methylated a-SiO₂ (SiOCH model) with 2.8 Si-CH₃ and 1.4 OH per nm², reaction O-[C5H10F3Si]* + Ru(EtCp)2 → O-Ru(EtCp)* + [C5H10F3Si]EtCp (Ru(EtCp)2 = bis(ethylcyclopentadienyl)ruthenium) at a full inhibitor layer of (dimethylamino)dimethyl(3,3,3-trifluoropropyl)silane (bound by SiMe2(C2H4CF3)(NMe2) + H* → SiC5H10F3* + C2H7N; 0.7 per nm²), 10 Pa gas pressure, 1.45 nm² cell by transition-state theory on ωB97M-V//r2SCAN+rVV10 (remark: not checked against measurements; a higher saddle may lie on the way; from a constrained structure, not a true saddle; one patch of a glass that a learned potential made; the slab may have a lower form; with estimated vibrations) => log10 of the net rate per site in s⁻¹, ignoring competing reactions (150 °C) -40.9, log10 of the net rate per site in s⁻¹, ignoring competing reactions (250 °C) -32.3, log10 of the net rate per site in s⁻¹, ignoring competing reactions (350 °C) -26.4
amorphous InGaZnO₄ cooled from the melt at 270 K/ps, Zn atom (with a share of the trapped electrons; neighbours O at 1.91, 2.00 and 2.36 Å; nearest metal Zn at 2.50 Å; 1.67 Å from the defect) at an O vacancy holding one H (charge -1; as H on metal; the missing O was bonded to 1 In, 1 Ga and 2 Zn; nearest metals Zn at 1.7 Å, Zn at 1.8 Å, Ga at 1.8 Å, In at 2.6 Å and Zn at 3.3 Å) by HSE06 on r2SCAN geometries (remark: such values missed their lab check; a learned potential made the glass; it may ionize in a larger cell; metals trap two of the electrons, and in HSE06 such forms are almost never as stable as charge +1) => quadrupole coupling C_Q of ⁶⁷Zn 33.8 MHz, field-gradient asymmetry η 0.77